Simulation summary

Pb4STe3 (space group R-3m, no. 166), R3m order with 25% unlike pairs | GGA-PBEsol | formation energy: -0.40 eV per atom